Calculated properties

We ran LAK on a neutral carbon interstitial defect in Mg6In2Ga (P-62m) (27-atom cell, from the pure elements) (remark: doubtful: it includes the strain energy of another functional's geometry) and found that its E_form is 2.1 eV. When indium on the germanium site in GeSi5 (P2) (1 in 8) is calculated with N12 (remark: doubtful: it includes the strain energy of another functional's geometry), the substitutional energy is 1.5 eV. When chromium on the indium site (site 1 of 2) in bixbyite In2O3 (1 in 16) is calculated with HSE06 (remark: doubtful: it includes the strain energy of another functional's geometry), the substitutional energy is -1.4 eV. We ran r2SCAN on BaScAgS2Se (Cmcm) and found that its V/N is 24 Å³/atom. We ran r2SCAN on the Ca3N2 (100) surface (C2/m) (12.1 Å film) and found that its nearest-neighbor distance averaged over all atoms is 2.379 angstrom, its slab thickness d between the centres of the outermost atoms is 11.07 angstrom and its shortest interatomic distance d_min is 2.296 angstrom. We ran HSE06 on Hf substituting for Ta (13-fold site) in Ta3Mn (P4/mmm) (1 in 24) and found that its near-Fermi-level density of states (DOS, window half-width ≈ 0.4 eV) is 0.536 states/eV per atom. We ran HSE06 on MgMnBi2S4Br2 (C2/m) (remark: not the ground state) and found that its calculated band gap is 2.4 eV. We ran SCAN+rVV10 on Al6P2As3Sb (Pmm2) and found that its mh* (harmonic average over directions) is 0.311 m_0. We ran HSE06 on the Cs4RhO4 (100) surface (I4/m) (4.3 Å film) (remark: not the ground state) and found that its nearest-neighbor distance averaged over all atoms is 2.359 angstrom, its slab thickness d between the centres of the outermost atoms is 3.851 angstrom and its shortest interatomic distance d_min is 1.891 angstrom. When the BeZn2S3 (010) surface (Imm2) (5.5 Å film) is calculated with PBEsol, the electron affinity is 3.5 eV. We ran PBEsol on ordered Ba0.5Sr0.5HfO3 (Pm) and found that its enthalpy of formation is -3.2 eV atom⁻¹. When a neutral hydrogen interstitial defect in FeNi6Zn (P4/mmm) (32-atom cell, from the pure elements) is calculated with PBEsol, the E_form is -0.3 eV. We ran PET-OMAD-S (machine-learned potential) on a neutral vacancy on the carbon sublattice (next to 3 Hf and 3 Ti) in Hf2WTiC4 (R3m) (32-atom cell, from the pure elements) and found that its E_form is 1.1 eV. When a neutral C interstitial in Ba2Rh (P-3m1) (36-atom cell) is calculated with HSE06, the near-Fermi-level density of states (DOS, window half-width ≈ 0.4 eV) is 0.517 states/eV per atom. We ran r2SCAN on calcium on the strontium site in Sr2Rh3Sn (R-3m) (1 in 8) and found that its substitutional energy is -0.3 eV. When neutral antisite gallium on the aluminum sublattice (4-fold site) in ordered YZn2Ga0.5Al1.5 (P-4m2) (30-atom cell, from the pure elements) is calculated with HSE06 (remark: doubtful: it includes the strain energy of another functional's geometry), the E_form is 0.0 eV. We ran r2SCAN on a neutral Ta-on-Nb antisite in Ta3Nb2N5 (P-6m2) (40-atom cell) and found that its avg. 1NN radial relaxation around the defect (+ outward, − inward) is -0.013 angstrom and its maximum displacement of a host atom from its unrelaxed position is 0.014 angstrom. We ran LDA on HfTi2CrC4 (C2/m) and found that its near-Fermi-level density of states (DOS, window half-width ≈ 0.2 eV) is 0.453 states/eV per atom, its electron spin polarization in an energy window around EF is 40.43 % and its largest atomic spin magnetic moment is 1.189 μB. We ran r2SCAN+rVV10 on Mo4Se2STe5 (Cm) and found that its ρ is 7.130 g/cm^3, its nearest-neighbor distance averaged over all atoms is 2.586 angstrom, its a is 28.18 angstrom, its b-axis lattice constant is 3.436 angstrom, its c-axis length is 5.950 angstrom and its interaxial angle β in the conventional cell is 101.6 deg. When an isolated sheet of ordered Zr0.5Ti0.5SeTe is calculated with LDA, the calculated energy gap between occupied and unoccupied states is 0.000 eV. We ran PBEsol on Sn substituting for Ge in Y8GaGe3Te4 (R-3m) (1 in 6) and found that its near-Fermi-level density of states (DOS, window half-width ≈ 0.4 eV) is 0.435 states/eV per atom. We ran PET-OMAD-S+D3(BJ) (machine-learned potential) on ordered Al0.2Ga0.8P0.4As0.6 (Cm) and found that its isotropic aggregate VP is 5.265 km/s, its shear sound speed (polycrystalline) is 2.937 km/s and its θD from elastic constants is 352.7 K. When zirconium on the scandium site (16-fold site) in Sc3Pt7Si4 (P-1) (1 in 6) is calculated with r2SCAN, the substitutional energy is 0.5 eV. We ran MACE-MPA-0 (machine-learned potential) on Ti6InSb2 (P-62m) and found that its softest optical mode frequency at q = 0 (negative if unstable) is 63.96 cm^-1.